Computed values

clean β-Si3N4(10-10) surface, surface N atom (bonded to 4 Si; 1.9 Å below the adsorbate-free surface's top heavy atom) beside intact adsorbed acetic acid, coverage 0.76 per nm² | PBEsol ΔSCF on r2SCAN+rVV10 geometries (remark: its lab check passed, but had no case like this; at best metastable, as a reacted form is lower; a bond of the surface opens) | N 1s binding energy (referenced to the vacuum level of the adsorbate-free surface, calibrated to one measured line) 404.39 eV | N 1s core-level shift with respect to the substrate line 0.73 eV